First-principles data

Q: What does DFT-PBEsol give for monoclinic Cd₃S₂Se (C2/c, #15)?
A: The ΔE_f is -0.5 eV atom⁻¹.

Task: estimate the DFT-r2SCAN result for a freestanding sheet of STa₂.
Answer: ΔE_f -0.7 eV atom⁻¹

Q: What does PET-OMAD-S (machine-learned potential) give for hexagonal Cu₃Ga₂Y (P6₃/mmc, #194)?
A: The ΔE_f is -0.4 eV atom⁻¹.

As measured, As2CdSn (I-42d) has a formation enthalpy of -60.7 kJ/mol.
Q: What does rev-vdW-DF2 give for chalcopyrite As₂CdSn?
A: The ΔE_f is -0.1 eV atom⁻¹.